formula, symmetry, method, remark, magnetization M [μ_B/atom], expt.
AlPt, P6_3/mmc, r²SCAN, -, 0.00, -
K2Nb2O12Si3, P2_13, GGA-PBEsol, -, 0.00, -
F6H3N, P2_1, r2SCAN+D3, -, 0.00, -
Bi3Cl3O2S, Pm, r2SCAN+rVV10, -, 0.00, -
Ga2In6O8Pt, Fm-3m, r2SCAN+rVV10, -, 0.00, -
AlS4Si, I-4, r²SCAN, -, 0.17, -
B2O6SrTi, R-3, HSE, -, 0.00, -
Co3Cu2Be2Al2, I4/mmm, GGA-PBEsol, -, 0.00, -
Pb2SbTe, P4/mmm, r²SCAN, -, 0.00, -
AsIrLa, P2_13, r2SCAN+rVV10, -, 0.00, -
NO4PW, Cc, r²SCAN, -, 0.00, -
Ni2MnGa, Fm-3m, r²SCAN, -, 1.19, "saturation moment per atom = 1.04 μB (L21, spontaneous magnetisation at 4.2 or 5 K)"
C7KN7Pt3, C2, r²SCAN, -, 0.00, -
BF4Li, I4_1/amd, r²SCAN, -, 0.00, -
AgPbO2, C2/m, r²SCAN, -, 0.00, -
AsGa2InP2, Imm2, r2SCAN+rVV10, -, 0.00, -
Hf2AsN, P63/mmc, r²SCAN, -, 0.00, -
GeSY, P4/nmm, r²SCAN, -, 0.00, -
PrPt, Cmcm, r2SCAN+rVV10, 4f moments left out, 0.00, -
LaAg2In2, I4/mmm, r²SCAN, -, 0.00, -
antifluorite Li2S, -, vdW-DF3-opt2, -, 0.00, -
AcSbTe4, P4mm, r2SCAN+D4, -, 0.00, -
AlAsO4, I-4, r2SCAN+rVV10, -, 0.00, -
PtSbP, Pca21, r²SCAN, -, 0.00, -